Relaxed structures from a DFT study of Ni on Ga's site at the Ga core of the perfect 60° dislocation in GaAs (F-43m)

They can include metastable forms and reference structures, such as a clean host or a free molecule. Learned potentials proposed many of the starting structures, and made any amorphous part.

The defect in the dipole's cell (As288Ga287Ni, charge -3), relaxed in r2SCAN:
576
Lattice="18.9511 -19.7375 -0.8986 22.6495 19.7375 0.508 0 0 16.0337" pbc="T T T"
As 24.839 -0.419 -0.202
Ga 27.098 0.463 -0.133
As 23.018 -3.702 0.017
Ga 18.335 -2.878 0.002
Ga 25.328 -2.85 0.035
Ga 23.18 -6.163 0.147
As 16.098 -3.753 0.088
As 20.645 -16.858 0.207
Ga 23.021 -16.023 0.205
As 23.188 -13.555 0.237
As 25.607 -10.267 0.233
Ga 20.923 -9.451 0.225
As 20.872 -6.99 0.166
As 27.958 -6.904 0.214
Ga 16.263 -6.195 0.226
As 30.334 -3.411 0.207
Ga 16.103 -16.048 0.271
As 16.27 -13.587 0.329
Ga 25.552 -12.756 0.253
Ga 18.57 -12.746 0.267
As 18.62 -10.287 0.268
Ga 27.953 -9.417 0.274
Ga 30.3 -5.951 0.277
Ga 14.06 -9.487 0.389
As 14.008 -7.061 0.392
Ga 11.644 -3.019 0.417
As 11.137 -0.644 0.386
As 11.78 -10.301 0.513
Ga 32.869 -2.686 0.493
Ga 9.471 -6.373 0.622
As 40.447 -0.439 0.642
As 7.16 -7.054 0.725
As 9.47 -3.988 0.744
Ga 35.829 0.436 0.714
As 33.402 -0.272 0.803
As 36.447 2.861 0.847
Ga 5.168 -2.857 0.875
Ga 1.205 0.441 1.036
Ga 32.108 3.92 1.029
Ga 34.428 7.024 0.968
As 5.706 -0.438 1.071
Ga 8.131 0.333 1.068
As 8.82 2.747 1.139
As 32.125 6.323 1.069
As 30.012 2.798 1.189
Ga 27.572 7.069 1.247
Ga 29.812 10.272 1.166
Ga 11.357 3.46 1.269
As 11.315 6.011 1.254
Ga 13.653 6.936 1.331
As 13.657 9.456 1.279
As 27.519 9.493 1.259
Ga 16.006 10.278 1.348
As 16.067 12.761 1.349
Ga 25.332 13.585 1.341
Ga 25.478 3.716 1.449
As 18.408 6.153 1.414
As 25.32 6.173 1.361
Ga 20.72 6.978 1.411
As 20.672 9.442 1.379
Ga 22.979 10.277 1.354
As 23.028 12.736 1.38
Ga 18.427 13.56 1.392
As 18.628 16.021 1.446
As 25.502 16.04 1.418
As 14.443 -0.541 1.55
As 16.254 2.839 1.469
As 23.22 2.859 1.52
Ga 18.562 3.686 1.501
Ga 20.998 16.862 1.458
Ga 16.674 0.388 1.674
Ga 23.615 0.413 1.749
As 21.352 -0.438 1.756
As 28.389 -0.262 1.87
As 19.517 -3.713 2.028
Ga 21.795 -2.878 1.991
As 26.616 -3.634 2.068
Ga 14.93 -2.929 2.075
Ga 28.952 -2.647 2.129
Ga 19.53 -16.026 2.22
Ga 22.033 -12.733 2.242
As 22.089 -10.268 2.231
Ga 24.418 -9.444 2.227
As 17.419 -7.01 2.23
As 24.387 -6.973 2.165
Ga 19.696 -6.167 2.162
Ga 26.711 -6.104 2.192
As 17.202 -16.883 2.257
As 19.707 -13.566 2.263
Ga 15.179 -12.722 2.347
As 29.119 -10.304 2.297
Ga 17.481 -9.456 2.278
As 31.475 -6.866 2.312
As 15.201 -10.288 2.377
Ga 12.864 -6.27 2.414
Ga 33.858 -6.107 2.445
As 12.748 -3.854 2.4
Ga 10.628 -9.534 2.539
As 34.028 -3.635 2.48
As 10.609 -7.131 2.598
Ga 36.458 -2.858 2.556
As 37.019 -0.435 2.642
Ga 39.372 0.416 2.649
Ni 30.146 0.953 2.611
Ga 6.073 -6.212 2.754
Ga 8.459 -3.095 2.791
As 6.157 -3.777 2.854
Ga 32.388 0.758 2.908
Ga 35.45 3.803 2.871
As 2.27 -0.413 3.043
As 33.19 3.093 3.003
As 35.548 6.225 2.95
As 9.046 -0.726 3.096
Ga 4.645 0.438 3.075
As 5.203 2.867 3.107
Ga 7.65 3.626 3.138
Ga 28.846 3.799 3.111
Ga 30.972 7.087 3.086
As 30.958 9.499 3.144
As 7.76 6.119 3.163
As 28.711 6.242 3.199
Ga 10.139 6.906 3.236
As 12.668 2.711 3.313
Ga 12.489 10.346 3.261
Ga 26.399 10.297 3.283
As 26.425 12.737 3.33
Ga 13.144 0.239 3.432
As 26.629 2.875 3.435
Ga 14.991 3.642 3.43
As 14.879 6.129 3.36
As 21.889 6.155 3.42
Ga 17.212 6.97 3.404
Ga 24.176 6.995 3.365
As 17.181 9.447 3.364
As 24.115 9.45 3.351
Ga 19.513 10.265 3.383
As 19.572 12.731 3.397
Ga 21.901 13.565 3.394
Ga 24.43 16.89 3.438
As 19.769 2.859 3.532
Ga 22.053 3.694 3.507
As 22.097 16.024 3.457
As 17.895 -0.442 3.728
Ga 20.16 0.41 3.724
Ga 27.03 0.416 3.736
As 24.776 -0.43 3.799
As 23.01 -3.709 4.024
Ga 18.335 -2.878 4.011
Ga 25.316 -2.853 4.019
As 16.098 -3.752 4.098
As 20.644 -16.86 4.218
Ga 23.02 -16.023 4.215
As 23.189 -13.555 4.246
As 25.609 -10.265 4.241
Ga 20.921 -9.452 4.233
As 20.868 -6.993 4.174
As 27.964 -6.898 4.215
Ga 16.263 -6.194 4.235
Ga 23.174 -6.167 4.152
As 30.361 -3.384 4.19
Ga 16.113 -16.041 4.278
As 16.275 -13.584 4.335
Ga 25.552 -12.755 4.262
Ga 18.572 -12.744 4.276
As 18.619 -10.287 4.277
Ga 27.955 -9.411 4.28
Ga 30.305 -5.925 4.279
Ga 14.061 -9.483 4.397
As 14.008 -7.058 4.401
Ga 11.642 -3.02 4.425
As 11.136 -0.644 4.394
As 11.78 -10.29 4.522
Ga 32.933 -2.683 4.475
Ga 9.47 -6.375 4.63
As 7.159 -7.058 4.733
As 40.427 -0.432 4.667
As 33.671 -0.315 4.689
Ga 35.997 0.424 4.669
As 9.469 -3.99 4.752
As 36.471 2.865 4.841
Ga 5.168 -2.857 4.884
Ga 30.409 0.71 4.968
Ga 32.105 3.968 5.008
Ga 34.427 7.038 4.97
As 5.707 -0.439 5.082
Ga 8.132 0.333 5.077
Ga 1.192 0.44 5.055
As 8.821 2.748 5.148
As 32.118 6.362 5.073
As 29.876 3.109 5.161
Ga 27.586 7.032 5.229
Ga 29.811 10.267 5.17
Ga 11.358 3.46 5.278
As 11.315 6.012 5.262
Ga 13.653 6.937 5.339
As 13.657 9.457 5.286
As 27.526 9.466 5.263
Ga 25.332 13.586 5.349
Ga 25.478 3.722 5.406
As 18.409 6.153 5.423
As 25.321 6.175 5.365
Ga 20.721 6.978 5.418
As 20.672 9.442 5.388
Ga 16.005 10.283 5.359
Ga 22.98 10.275 5.362
As 23.029 12.735 5.389
As 16.063 12.768 5.361
Ga 18.423 13.564 5.404
As 25.502 16.04 5.427
As 16.254 2.839 5.479
As 23.224 2.86 5.527
Ga 18.562 3.686 5.511
As 18.622 16.026 5.462
Ga 20.992 16.868 5.472
As 14.443 -0.54 5.559
Ga 16.674 0.389 5.684
As 21.351 -0.438 5.778
As 28.314 -0.302 5.775
Ga 23.613 0.414 5.764
As 19.516 -3.716 6.038
Ga 21.794 -2.878 5.998
As 26.606 -3.643 6.065
Ga 14.93 -2.928 6.084
Ga 28.936 -2.683 6.096
Ga 19.532 -16.025 6.233
As 22.09 -10.267 6.239
Ga 24.42 -9.444 6.234
As 17.415 -7.017 6.239
As 24.387 -6.973 6.171
Ga 19.693 -6.171 6.171
Ga 26.714 -6.112 6.192
As 17.203 -16.883 6.267
As 19.708 -13.565 6.272
Ga 22.035 -12.732 6.251
As 29.119 -10.304 6.303
Ga 17.473 -9.466 6.286
As 31.475 -6.865 6.312
Ga 15.159 -12.746 6.351
As 15.191 -10.306 6.384
Ga 12.865 -6.268 6.423
As 12.748 -3.853 6.409
Ga 10.631 -9.528 6.549
Ga 33.855 -6.099 6.461
As 34.017 -3.624 6.506
As 10.61 -7.126 6.608
Ga 36.448 -2.852 6.573
Ga 32.346 0.643 6.562
As 37 -0.429 6.697
Ga 39.361 0.417 6.695
Ga 6.073 -6.214 6.762
Ga 8.459 -3.096 6.799
As 6.157 -3.779 6.863
Ga 35.397 3.749 6.852
As 35.523 6.185 6.945
As 33.122 2.999 6.956
As 9.045 -0.727 7.104
As 2.271 -0.415 7.054
Ga 4.646 0.437 7.084
As 5.204 2.866 7.116
Ga 7.65 3.626 7.147
Ga 30.984 7.103 7.1
Ga 28.778 3.864 7.173
As 7.76 6.119 7.172
As 28.712 6.287 7.242
Ga 10.139 6.906 7.244
As 30.958 9.511 7.158
As 12.668 2.712 7.321
Ga 12.488 10.346 7.267
Ga 26.403 10.289 7.282
As 26.427 12.732 7.334
Ga 13.144 0.239 7.441
As 26.596 2.912 7.445
Ga 14.991 3.643 7.439
As 14.88 6.129 7.368
As 21.889 6.157 7.429
Ga 17.212 6.97 7.413
Ga 24.177 6.993 7.372
As 17.182 9.447 7.373
As 24.117 9.448 7.359
Ga 19.514 10.265 7.392
As 19.573 12.73 7.406
Ga 21.902 13.563 7.403
Ga 24.431 16.888 7.448
As 19.772 2.86 7.542
Ga 22.056 3.697 7.512
As 22.098 16.023 7.465
As 17.892 -0.443 7.74
Ga 20.155 0.41 7.738
Ga 27.099 0.499 7.707
As 24.851 -0.416 7.801
As 23.019 -3.7 8.032
Ga 18.334 -2.879 8.02
Ga 25.33 -2.852 8.025
As 16.097 -3.755 8.106
As 20.648 -16.859 8.227
Ga 23.023 -16.023 8.225
As 25.608 -10.267 8.249
Ga 20.922 -9.45 8.241
As 20.872 -6.989 8.183
As 27.959 -6.906 8.221
Ga 16.262 -6.197 8.243
Ga 23.181 -6.162 8.158
As 30.332 -3.413 8.185
Ga 16.097 -16.046 8.277
As 16.265 -13.588 8.341
As 23.189 -13.555 8.254
Ga 25.553 -12.756 8.27
Ga 18.567 -12.746 8.282
As 18.618 -10.288 8.285
Ga 27.955 -9.419 8.288
Ga 30.302 -5.954 8.284
Ga 14.059 -9.489 8.403
As 14.007 -7.064 8.408
Ga 11.643 -3.019 8.434
As 11.135 -0.643 8.403
As 11.779 -10.301 8.528
Ga 32.869 -2.696 8.494
Ga 9.471 -6.373 8.639
As 33.402 -0.261 8.63
As 7.159 -7.053 8.745
As 40.44 -0.439 8.685
Ga 35.836 0.44 8.665
As 9.469 -3.988 8.761
As 36.437 2.861 8.837
Ga 5.167 -2.859 8.893
Ga 32.141 3.931 8.989
Ga 34.432 7.024 8.971
As 5.706 -0.44 9.091
Ga 8.13 0.333 9.086
Ga 1.201 0.44 9.068
As 32.125 6.332 9.073
As 8.82 2.747 9.157
As 29.891 3.121 9.19
Ga 29.813 10.273 9.185
Ga 11.357 3.46 9.286
As 11.315 6.012 9.27
Ga 13.653 6.937 9.347
Ga 27.57 7.065 9.257
As 13.657 9.457 9.293
As 27.521 9.49 9.28
Ga 25.463 3.727 9.446
As 18.41 6.154 9.432
As 25.319 6.179 9.38
Ga 20.722 6.978 9.429
As 20.674 9.442 9.397
Ga 16.005 10.281 9.368
Ga 22.982 10.274 9.372
As 23.029 12.734 9.398
As 16.065 12.765 9.368
Ga 18.425 13.562 9.413
Ga 25.335 13.579 9.358
As 25.503 16.036 9.436
As 16.256 2.84 9.488
As 23.217 2.859 9.539
Ga 18.564 3.687 9.52
As 18.623 16.024 9.47
Ga 20.994 16.862 9.481
As 14.442 -0.541 9.567
Ga 16.672 0.389 9.695
As 21.371 -0.436 9.778
As 28.269 -0.352 9.812
Ga 23.64 0.416 9.759
As 19.52 -3.713 10.046
Ga 21.8 -2.877 10.007
As 26.61 -3.644 10.081
Ga 14.93 -2.929 10.092
Ga 28.964 -2.75 10.133
Ga 30.262 0.914 10.09
Ga 19.525 -16.026 10.235
As 22.091 -10.266 10.247
Ga 24.422 -9.443 10.243
As 17.418 -7.015 10.247
As 24.389 -6.969 10.18
Ga 19.696 -6.169 10.179
Ga 26.72 -6.118 10.203
As 17.191 -16.886 10.266
As 19.704 -13.565 10.279
Ga 22.033 -12.732 10.258
As 29.119 -10.306 10.312
Ga 17.476 -9.463 10.295
As 31.475 -6.871 10.322
Ga 15.168 -12.739 10.362
As 15.193 -10.301 10.393
Ga 12.865 -6.27 10.43
As 12.748 -3.855 10.416
Ga 33.855 -6.102 10.464
As 34.012 -3.621 10.502
Ga 10.634 -9.533 10.556
As 10.61 -7.13 10.615
Ga 36.443 -2.853 10.576
As 36.937 -0.42 10.667
Ga 39.324 0.417 10.678
Ga 6.073 -6.213 10.773
Ga 8.459 -3.095 10.808
Ga 32.568 0.712 10.764
As 6.158 -3.778 10.872
Ga 35.448 3.773 10.871
As 33.161 3.075 10.987
As 35.531 6.201 10.959
As 9.046 -0.727 11.112
As 2.271 -0.415 11.066
Ga 4.647 0.437 11.096
As 5.204 2.866 11.125
Ga 30.998 7.09 11.106
Ga 7.651 3.626 11.156
Ga 28.776 3.899 11.221
As 7.76 6.119 11.18
As 30.963 9.501 11.163
As 12.668 2.711 11.329
As 28.713 6.309 11.254
Ga 10.14 6.904 11.253
Ga 12.489 10.341 11.276
Ga 26.401 10.292 11.305
As 26.427 12.733 11.348
Ga 13.144 0.238 11.449
Ga 14.99 3.643 11.446
As 14.879 6.13 11.376
As 21.89 6.155 11.44
Ga 17.211 6.97 11.421
Ga 24.176 6.993 11.391
As 17.181 9.447 11.381
As 24.117 9.447 11.371
Ga 19.513 10.265 11.401
As 19.573 12.731 11.415
Ga 21.903 13.563 11.412
As 26.606 2.91 11.468
Ga 22.058 3.695 11.533
As 22.097 16.022 11.476
Ga 24.43 16.887 11.455
As 19.774 2.859 11.551
As 17.9 -0.442 11.743
Ga 20.167 0.41 11.742
As 24.834 -0.425 11.818
Ga 27.07 0.493 11.787
As 23.021 -3.701 12.043
Ga 18.336 -2.878 12.028
Ga 25.334 -2.86 12.048
As 16.099 -3.753 12.114
As 20.637 -16.86 12.233
Ga 23.017 -16.024 12.231
Ga 20.923 -9.449 12.25
As 20.873 -6.988 12.191
As 27.959 -6.906 12.235
Ga 23.182 -6.162 12.17
As 30.341 -3.421 12.218
Ga 16.113 -16.044 12.288
As 23.187 -13.556 12.262
Ga 25.551 -12.757 12.278
Ga 18.57 -12.744 12.291
As 18.62 -10.286 12.294
As 25.607 -10.267 12.258
Ga 27.955 -9.421 12.298
Ga 16.263 -6.196 12.251
Ga 30.305 -5.967 12.3
As 16.27 -13.586 12.352
Ga 14.061 -9.488 12.413
As 14.008 -7.062 12.417
Ga 11.643 -3.021 12.442
As 11.137 -0.645 12.41
As 11.78 -10.299 12.538
Ga 32.89 -2.727 12.511
Ga 9.471 -6.376 12.647
As 40.402 -0.43 12.682
As 33.501 -0.311 12.744
Ga 35.902 0.433 12.706
As 7.16 -7.059 12.751
As 9.469 -3.99 12.769
Ga 5.17 -2.857 12.901
As 36.459 2.861 12.855
Ga 32.134 3.941 13.039
Ga 34.433 7.027 12.989
As 5.713 -0.44 13.098
Ga 8.135 0.333 13.094
Ga 1.179 0.44 13.07
As 32.125 6.34 13.094
As 8.822 2.748 13.165
As 29.891 3.124 13.221
Ga 29.815 10.265 13.193
Ga 11.358 3.46 13.294
As 11.316 6.011 13.279
Ga 27.581 7.043 13.297
As 13.657 9.456 13.303
As 27.526 9.474 13.294
As 18.408 6.152 13.438
As 25.322 6.173 13.394
Ga 13.654 6.936 13.356
Ga 20.719 6.977 13.437
As 20.672 9.44 13.404
Ga 16.004 10.284 13.375
Ga 22.979 10.274 13.381
As 23.03 12.733 13.405
As 16.062 12.771 13.377
Ga 18.423 13.567 13.42
Ga 25.333 13.586 13.365
As 25.505 16.039 13.443
As 16.253 2.839 13.494
Ga 18.561 3.685 13.527
Ga 25.487 3.722 13.494
As 18.616 16.031 13.478
Ga 20.987 16.868 13.487
As 14.443 -0.541 13.573
As 23.231 2.86 13.553
Ga 16.673 0.388 13.698
As 21.37 -0.435 13.786
Ga 23.639 0.418 13.79
As 28.269 -0.338 13.866
Ga 21.799 -2.877 14.019
As 19.52 -3.713 14.053
As 26.612 -3.639 14.1
Ga 14.93 -2.929 14.099
Ga 19.525 -16.026 14.247
As 24.39 -6.968 14.191
Ga 19.696 -6.168 14.188
Ga 26.72 -6.114 14.218
Ga 28.966 -2.736 14.161
Ga 30.267 0.922 14.154
As 17.192 -16.884 14.284
As 19.706 -13.565 14.288
Ga 22.034 -12.731 14.267
As 22.092 -10.265 14.256
As 29.118 -10.306 14.323
Ga 17.477 -9.462 14.304
Ga 24.422 -9.442 14.253
As 17.418 -7.014 14.255
As 31.474 -6.872 14.339
Ga 15.17 -12.737 14.373
As 15.195 -10.299 14.402
Ga 12.865 -6.269 14.439
As 12.748 -3.854 14.425
Ga 33.854 -6.103 14.479
As 34.01 -3.623 14.534
Ga 10.633 -9.532 14.568
As 10.61 -7.129 14.624
Ga 36.441 -2.851 14.591
As 36.937 -0.418 14.725
Ga 39.323 0.419 14.704
Ga 6.074 -6.212 14.779
Ga 8.46 -3.095 14.816
Ga 32.57 0.721 14.813
As 6.158 -3.778 14.88
Ga 35.46 3.774 14.887
As 33.181 3.078 15.011
As 35.535 6.202 14.972
As 9.047 -0.726 15.121
As 2.274 -0.415 15.06
Ga 4.648 0.438 15.096
As 5.203 2.867 15.131
Ga 30.989 7.092 15.131
Ga 7.65 3.626 15.163
As 7.759 6.119 15.188
As 30.963 9.502 15.174
As 12.668 2.711 15.338
As 28.725 6.262 15.283
Ga 10.139 6.904 15.261
Ga 12.489 10.34 15.286
Ga 26.397 10.301 15.306
Ga 28.858 3.829 15.359
As 14.879 6.129 15.385
As 21.887 6.155 15.446
Ga 17.211 6.969 15.428
Ga 24.173 6.994 15.4
As 17.182 9.446 15.387
As 24.115 9.449 15.377
Ga 19.513 10.264 15.407
As 19.574 12.729 15.419
As 26.425 12.74 15.353
Ga 21.903 13.563 15.417
Ga 13.145 0.238 15.457
As 26.641 2.892 15.496
Ga 14.99 3.642 15.455
Ga 22.054 3.696 15.538
As 22.099 16.022 15.477
Ga 24.432 16.888 15.461
As 19.77 2.859 15.556
As 17.894 -0.443 15.749
Ga 20.157 0.409 15.746
